DFT results

DFT-PBE predicts that LiBaAs (P-6m2, No. 187) (-2.4% biaxial strain in the (0001) plane) (remark: without LO-TO splitting) has a highest-frequency Γ mode without LO–TO splitting of 375 cm^-1.
DFT (LDA) predicts that MoSTe (R3m, No. 160) (+3% biaxial strain in the (0001) plane) (remark: without LO-TO splitting) has a highest-frequency Γ mode without LO–TO splitting of 394 cm^-1.